Calculated properties

[r²SCAN+SOC] hexagonal HfNiGa [P6̄2m], Zn substituting for Ga (Zn_{Ga}), substitution level 1/9 (remark: doubtful: it includes the strain energy of another functional's geometry): substitution energy E_sub = 0.61 eV
[MACE-MPA-0 (machine-learned potential)] La2PdZnAs2O2 [P-4m2], S substituting for As, 1 in 8: substitution energy E_sub = -1.01 eV
[PET-OMat-S (machine-learned potential)] trigonal In₃Au₃PdSn₂ [P3m1], Sb substituting for Sn (Sb_{Sn}) (10-fold site), substitution level 1/8: substitution energy E_sub = 0.34 eV
[DFT-PBEsol] cubic Nb₂MoRu [Fm3̄m], Pb substituting for Mo (Pb_{Mo}), substitution level 1/8: substitution energy E_sub = 2.49 eV
[r²SCAN+D3(BJ)+SOC] hexagonal Sc₂AsSb [P6₃/mmc], Bi substituting for Sb (Bi_{Sb}), substitution level 1/8 (remark: doubtful: it includes the strain energy of another functional's geometry): substitution energy E_sub = 0.60 eV
[TM] tetragonal Ga₄Al₂P₃As₃ [P4̄m2], In substituting for Ga (In_{Ga}) (site 1 of 2), substitution level 1/16 (remark: doubtful: it includes the strain energy of another functional's geometry): substitution energy E_sub = 0.52 eV
[rMS-RPBEl] hexagonal LaNiBi [P6₃/mmc], P substituting for Bi (P_{Bi}), substitution level 1/12 (remark: doubtful: it includes the strain energy of another functional's geometry): substitution energy E_sub = -1.29 eV
[SevenNet-0+D3(BJ) (machine-learned potential)] 1T-HfSe2 [P-3m1], I substituting for Se, 1 in 18: substitution energy E_sub = 0.07 eV
[DFT (LDA)] orthorhombic CdZn₃Se₄ [Amm2], Br substituting for Se (Br_{Se}) (next to 2 Cd and 2 Zn), substitution level 1/16 (remark: doubtful: it includes the strain energy of another functional's geometry): substitution energy E_sub = 0.70 eV
[DFT-HSE06] rhombohedral Pt₃AuSb₈ [R3̄], Sn substituting for Sb (Sn_{Sb}) (next to 1 Au, 2 Pt and 1 Sb), substitution level 1/16 (remark: doubtful: it includes the strain energy of another functional's geometry): substitution energy E_sub = -0.10 eV
[HSE06+D3(BJ)] trigonal Ba₂Bi₂Se₅ [P3̄m1], Te substituting for Se (Te_{Se}) (next to 3 Bi), substitution level 1/20: substitution energy E_sub = 0.16 eV
[DFT-r2SCAN] rock-salt SrO, In substituting for Sr (In_{Sr}), substitution level 1/16: substitution energy E_sub = 4.33 eV